First-principles data

1. otherwise H-covered Si(110), band of the bend of SiH bonded to Ge (mixed with the bend of SiH bonded to three Si; one mode per cell) at the reacting site after the step SiH3* → SiH* + H2(g) (at two bonded surface atoms (Ge-SiH3 and Ge-H)), 1.3 nm² cell: DFT (PBEsol) (remark: the product may have lower forms) harmonic normal-mode frequency 573 cm-1